RaTiO3 [P4mm] | r2SCAN | clamped-ion dielectric permittivity ε(∞): 5.18 | minimum optical phonon frequency at q = 0: -141 cm-1 | highest zone-centre phonon wavenumber with the longitudinal-optical (LO) correction: 771 cm-1
Rb4Hf4Ge3O16 [P1] | r²SCANh | clamped-ion dielectric permittivity ε(∞): 2.46 | minimum optical phonon frequency at q = 0: 23 cm-1 | highest zone-centre phonon wavenumber with the longitudinal-optical (LO) correction: 862 cm-1
PbTi3O7 [P21/m] | r²SCANh | clamped-ion dielectric permittivity ε(∞): 5.56 | minimum optical phonon frequency at q = 0: 53 cm-1 | highest zone-centre phonon wavenumber with the longitudinal-optical (LO) correction: 928 cm-1
Y2Ti3O9 [P212121] | r2SCAN | clamped-ion dielectric permittivity ε(∞): 5.30 | minimum optical phonon frequency at q = 0: 69 cm-1 | highest zone-centre phonon wavenumber with the longitudinal-optical (LO) correction: 887 cm-1 | minimum eigenvalue of the static dielectric tensor: 36.6 | mean infrared-active phonon frequency: 169 cm-1
Na3AgAu2Se3 [Pnma] | r²SCANh | clamped-ion dielectric permittivity ε(∞): 5.09 | minimum optical phonon frequency at q = 0: 18 cm-1 | highest zone-centre phonon wavenumber with the longitudinal-optical (LO) correction: 249 cm-1
Tb3Cu3Sb4 [I-43d] | r2SCAN | clamped-ion dielectric permittivity ε(∞): 22.91 | minimum optical phonon frequency at q = 0: 65 cm-1 | highest zone-centre phonon wavenumber with the longitudinal-optical (LO) correction: 205 cm-1
ZrMo4O14 [P-1] | r2SCAN | clamped-ion dielectric permittivity ε(∞): 5.25
cubic pyrochlore silver metaantimonate | r2SCAN | clamped-ion dielectric permittivity ε(∞): 4.26 | minimum optical phonon frequency at q = 0: -39 cm-1 | highest zone-centre phonon wavenumber with the longitudinal-optical (LO) correction: 818 cm-1
SnMo4Tc2Se8 [P-1] | r2SCAN | clamped-ion dielectric permittivity ε(∞): 18.23
BaSr7Ac8Ga8Ti8O48 [F-43m] | PBE0 | clamped-ion dielectric permittivity ε(∞): 4.49 | minimum optical phonon frequency at q = 0: -68 cm-1 | highest zone-centre phonon wavenumber with the longitudinal-optical (LO) correction: 809 cm-1
LiBiTe2 [I41/amd] | r2SCAN | clamped-ion dielectric permittivity ε(∞): 38.52
Ba2YSb3Te8 [P21/m] | r2SCAN | clamped-ion dielectric permittivity ε(∞): 14.04
WO3 (tungstia) [I-42d] | r²SCAN+U | clamped-ion dielectric permittivity ε(∞): 4.36 | lowest optical phonon frequency: 8 cm-1 | highest zone-centre phonon wavenumber with the longitudinal-optical (LO) correction: 1006 cm-1 | maximum refractive index n over all polarization directions: 2.09 | largest principal value of Z*(W): 12.67 e; vs experiment: WO3 (P21/c): electronic permittivity = 5 (300 K)
Pb7Sb2F20 [C2/m] | r2SCAN | clamped-ion dielectric permittivity ε(∞): 3.18
pyrochlore scandium pyrosilicate | r²SCAN0 | clamped-ion dielectric permittivity ε(∞): 3.69 | minimum optical phonon frequency at q = 0: 37 cm-1 | highest zone-centre phonon wavenumber with the longitudinal-optical (LO) correction: 924 cm-1
LiCaCuSiS4 [I-4] | r2SCAN | clamped-ion dielectric permittivity ε(∞): 5.37 | minimum optical phonon frequency at q = 0: 79 cm-1 | highest zone-centre phonon wavenumber with the longitudinal-optical (LO) correction: 562 cm-1